Calculated properties

r²SCAN predicts that Y3InN [Pm-3m] has a bulk modulus of 92 GPa.
r²SCAN predicts that cubic In2O3 has a bulk modulus of 169 GPa. Experiment gives In2O3 (Ia-3) a bulk modulus of 178.9 GPa (cubic).
r²SCAN gives Cu18MnIn9Ga7HfO36 [P3m1] a bulk modulus of 148 GPa.
r²SCAN predicts that Heusler Cu2ZrAl [Fm-3m] has a bulk modulus of 141 GPa.
r²SCAN gives Ta6Ni9Pt2CuCd2 [P4mm] a bulk modulus of 170 GPa.
r²SCAN gives AcSnGe [Cmmm] a bulk modulus of 59 GPa.
r²SCAN predicts that LaBiO4 [P2_1] has a bulk modulus of 124 GPa.
r²SCAN+rVV10 gives Cs2AgTaTeS3 [Cc] a bulk modulus of 17 GPa.
r²SCAN predicts that Gd8Si4O19 [P21] has a bulk modulus of 138 GPa.
r²SCAN+rVV10 predicts that LaSCl [F-43m] has a bulk modulus of 66 GPa.
r²SCAN+rVV10 predicts that GeS2 [I-4] has a bulk modulus of 12 GPa. Experimentally, GeS2 (amorphous) has a bulk modulus of 13.5 GPa.
r²SCAN+rVV10 predicts that Ca2ZnN2 [I4/mmm] has a bulk modulus of 91 GPa.